Task: estimate the v2-sregTM result for IrRhPt10 in C2/m, monoclinic ((001) biaxial strain, ε = +1.5%).
Answer: density of states within about 0.4 eV of the Fermi level 1.515 states/eV per atom

Q: What does N12 give for ZrTiB4 in P6/mmm (2 + 2 superlattice)?
A: The density of states within about 0.4 eV of the Fermi level is 0.120 states/eV per atom.

Q: What does BEEF-vdW give for RhSn2 in I4/mcm, tetragonal?
A: The density of states within about 0.4 eV of the Fermi level is 0.437 states/eV per atom.

Q: What does r2SCAN give for HfZr2Ti3Nb3Ga3 in Cmm2?
A: The density of states within about 0.4 eV of the Fermi level is 1.026 states/eV per atom, the highest zone-centre vibration of the computed cell is 242.2 cm⁻¹ and the energy of mixing from HfTiNbGa and ZrTiNbGa in the P4mm structure is 0.324 meV/atom.